| Formula | Symmetry | System | Functional | Remark | Result |
|---|---|---|---|---|---|
| monoclinic In3GaS4 (indium gallium sulfide) | No. 8 | - | r²SCAN+D3(BJ) | - | hole effective mass mh* harmonically averaged over directions 0.364 m₀; Voigt–Reuss–Hill shear modulus 18.02 GPa; E_Hill 45.70 GPa; ΔH_mix relative to GaS (R-3m) and InS (R-3m) 18.75 meV per atom; νH 0.268 |
| orthorhombic LiZnCl3 (lithium zinc chloride) | No. 36 | - | GLLB-SC | - | hole effective mass mh* harmonically averaged over directions 1.457 m₀ |
| trigonal bismuth selenobromide | No. 156 | 2D form, number of layers: 4 | HLE17 | - | hole effective mass mh* harmonically averaged over directions 1.579 m₀ |
| monoclinic NaLi3C4N4 | No. 6 | - | v2-sregTM | doubtful | hole effective mass mh* harmonically averaged over directions 5.624 m₀ |